DFT results

Compound; Space group; Theory; Remark; Result
B2 Ge2 O5; P1; DFT (r2SCAN); signs depend on the cell's orientation; "ions' part of the Pockels coefficient (r11) -1.95 pm/V; ions' part of the Pockels coefficient (r23) -0.62 pm/V; ions' part of the Pockels coefficient (r21) -1.00 pm/V; ions' part of the Pockels coefficient (r33) -0.78 pm/V; ions' part of the Pockels coefficient (r32) 0.38 pm/V; ions' part of the Pockels coefficient (r52) -0.12 pm/V"
lithium hexafluoroaluminate (Li3AlF6); Pna2_1; DFT (r2SCAN); signs depend on the cell's orientation; "ions' part of the Pockels coefficient (r23) -0.21 pm/V; ions' part of the Pockels coefficient (r42) -0.16 pm/V; ions' part of the Pockels coefficient (r33) -0.06 pm/V; ions' part of the Pockels coefficient (r13) -0.05 pm/V; ions' part of the Pockels coefficient (r51) 0.03 pm/V"
MgHg2CdS4; I-42m; r2SCAN and r2SCAN+rVV10; signs depend on the cell's orientation; "ions' part of the Pockels coefficient (r41) -6.47 pm/V; ions' part of the Pockels coefficient (r63) -2.79 pm/V"
Ba1 Mo2 O11 Se2; Cmc2_1; DFT (r2SCAN); signs depend on the cell's orientation; "ions' part of the Pockels coefficient (r33) 8.69 pm/V; ions' part of the Pockels coefficient (r51) 3.05 pm/V; ions' part of the Pockels coefficient (r23) -2.16 pm/V; ions' part of the Pockels coefficient (r42) -0.74 pm/V; ions' part of the Pockels coefficient (r13) -0.55 pm/V"
Ag1 Ga1 Se1 Te1; Cc; r2SCAN and r2SCAN+rVV10; signs depend on the cell's orientation; "ions' part of the Pockels coefficient (r42) -0.66 pm/V; ions' part of the Pockels coefficient (r51) 0.77 pm/V; ions' part of the Pockels coefficient (r23) -0.27 pm/V; ions' part of the Pockels coefficient (r13) 0.27 pm/V; ions' part of the Pockels coefficient (r53) 0.35 pm/V; ions' part of the Pockels coefficient (r31) -0.14 pm/V"
silicon ditelluride (SiTe2); I-42d; r2SCAN and r2SCAN+rVV10; signs depend on the cell's orientation; "ions' part of the Pockels coefficient (r41) -1.58 pm/V; ions' part of the Pockels coefficient (r63) -0.60 pm/V"
AgCu2NbSe4; P-42m; r2SCAN and r2SCAN+rVV10; signs depend on the cell's orientation; "ions' part of the Pockels coefficient (r41) -0.21 pm/V; ions' part of the Pockels coefficient (r63) -0.19 pm/V"
ordered CaSn0.5Ge0.5N2; Pmn2_1; DFT (r2SCAN); signs depend on the cell's orientation; "ions' part of the Pockels coefficient (r51) 0.68 pm/V; ions' part of the Pockels coefficient (r33) -0.79 pm/V; ions' part of the Pockels coefficient (r23) -0.27 pm/V; ions' part of the Pockels coefficient (r42) 0.08 pm/V; ions' part of the Pockels coefficient (r13) 0.15 pm/V"
ZnIn3AsTe4; P1; r2SCAN and r2SCAN+rVV10; signs depend on the cell's orientation; "ions' part of the Pockels coefficient (r53) -0.27 pm/V; ions' part of the Pockels coefficient (r31) -0.05 pm/V; ions' part of the Pockels coefficient (r62) -0.09 pm/V; ions' part of the Pockels coefficient (r21) -0.23 pm/V; ions' part of the Pockels coefficient (r63) -0.12 pm/V; ions' part of the Pockels coefficient (r41) 0.09 pm/V"
C2H2O4Pb; P212121; r2SCAN and r2SCAN+rVV10; signs depend on the cell's orientation; "ions' part of the Pockels coefficient (r63) 1.31 pm/V; ions' part of the Pockels coefficient (r52) 0.48 pm/V; ions' part of the Pockels coefficient (r41) -0.26 pm/V"
ordered Mg0.5Hg0.25Cd0.25Se; I-42m; r2SCAN and r2SCAN+rVV10; signs depend on the cell's orientation; "ions' part of the Pockels coefficient (r41) 2.85 pm/V; ions' part of the Pockels coefficient (r63) 1.79 pm/V"
Ca1 Ge4 O9; C2; DFT (r2SCAN); signs depend on the cell's orientation; "ions' part of the Pockels coefficient (r22) -2.92 pm/V; ions' part of the Pockels coefficient (r61) -1.80 pm/V; ions' part of the Pockels coefficient (r41) 0.76 pm/V; ions' part of the Pockels coefficient (r32) -0.99 pm/V; ions' part of the Pockels coefficient (r12) -0.52 pm/V; ions' part of the Pockels coefficient (r63) -0.47 pm/V"
Ba1 Ge2 La2 S8; Cc; r2SCAN and r2SCAN+rVV10; signs depend on the cell's orientation; "ions' part of the Pockels coefficient (r11) 0.09 pm/V; ions' part of the Pockels coefficient (r31) 0.77 pm/V; ions' part of the Pockels coefficient (r13) -0.42 pm/V; ions' part of the Pockels coefficient (r33) -0.42 pm/V; ions' part of the Pockels coefficient (r21) 0.18 pm/V; ions' part of the Pockels coefficient (r62) 0.16 pm/V"
Ca1 O7 Ti2 Zn2; Imm2; DFT (r2SCAN); signs depend on the cell's orientation; "ions' part of the Pockels coefficient (r51) 6.05 pm/V; ions' part of the Pockels coefficient (r42) 4.58 pm/V; ions' part of the Pockels coefficient (r13) 2.64 pm/V; ions' part of the Pockels coefficient (r23) 2.30 pm/V; ions' part of the Pockels coefficient (r33) 0.82 pm/V"
N3 V1 Zn2; Cmc2_1; DFT (r2SCAN); signs depend on the cell's orientation; "ions' part of the Pockels coefficient (r33) -3.05 pm/V; ions' part of the Pockels coefficient (r42) 1.07 pm/V; ions' part of the Pockels coefficient (r23) 0.88 pm/V; ions' part of the Pockels coefficient (r51) 0.30 pm/V; ions' part of the Pockels coefficient (r13) -0.64 pm/V"
Ga1 P1 S1 Si1; P3m1; r2SCAN and r2SCAN+rVV10; signs depend on the cell's orientation; "ions' part of the Pockels coefficient (r33) -0.56 pm/V; ions' part of the Pockels coefficient (r51) -0.22 pm/V; ions' part of the Pockels coefficient (r22) 0.04 pm/V; ions' part of the Pockels coefficient (r13) -0.09 pm/V"
MgTiRhGa; F-43m; DFT (r2SCAN); signs depend on the cell's orientation; ions' part of the Pockels coefficient (r41) -0.57 pm/V
niobium oxytrifluoride (NbOF3); P2_12_12_1; DFT (r2SCAN); signs depend on the cell's orientation; "ions' part of the Pockels coefficient (r63) 2.47 pm/V; ions' part of the Pockels coefficient (r52) 1.34 pm/V; ions' part of the Pockels coefficient (r41) 1.06 pm/V"
ordered Mg0.5Hg0.5S; P3m1; DFT (r2SCAN); signs depend on the cell's orientation; "ions' part of the Pockels coefficient (r22) 3.78 pm/V; ions' part of the Pockels coefficient (r33) 0.28 pm/V; ions' part of the Pockels coefficient (r13) -2.54 pm/V; ions' part of the Pockels coefficient (r51) -2.34 pm/V"
La1 O2 S1 Sc1; P4mm; DFT (r2SCAN); signs depend on the cell's orientation; "ions' part of the Pockels coefficient (r33) -2.16 pm/V; ions' part of the Pockels coefficient (r51) 3.09 pm/V; ions' part of the Pockels coefficient (r13) 2.43 pm/V"
Cd3Te2Se; Cc; r2SCAN and r2SCAN+rVV10; signs depend on the cell's orientation; "ions' part of the Pockels coefficient (r33) 0.79 pm/V; ions' part of the Pockels coefficient (r21) 0.56 pm/V; ions' part of the Pockels coefficient (r11) -0.60 pm/V; ions' part of the Pockels coefficient (r62) 0.56 pm/V; ions' part of the Pockels coefficient (r42) -0.40 pm/V; ions' part of the Pockels coefficient (r23) -0.37 pm/V"
ordered Ga0.25Al0.75Sb; P-43m; r2SCAN and r2SCAN+rVV10; signs depend on the cell's orientation; ions' part of the Pockels coefficient (r41) 0.70 pm/V
ZnO; P63mc; DFT (r2SCAN); signs depend on the cell's orientation; "ions' part of the Pockels coefficient (r33) -0.54 pm/V; ions' part of the Pockels coefficient (r13) 0.08 pm/V; ions' part of the Pockels coefficient (r51) 0.19 pm/V"
Be3 F9 Rb1 Zn1; P-6c2; DFT (r2SCAN); signs depend on the cell's orientation; ions' part of the Pockels coefficient (r22) -0.38 pm/V